Computed values

Pb$_{4}$MgTe$_{2}$SSe$_{2}$ (No. 107); r²SCANh (remark: doubtful: it includes the strain energy of another functional's geometry); energy of mixing from Pb4MgS3Se2 and Pb4MgTe3Se2 in the I4mm structure 36.96 meV/atom
ordered Pb$_{4}$MgTe$_{0.5}$S$_{2.5}$Se$_{2}$ (No. 38); r²SCAN (remark: doubtful: the cell and its end members may not have kept one structure); energy of mixing from Pb4MgS3Se2 and Pb4MgTe3Se2 in the I4mm structure 23.77 meV/atom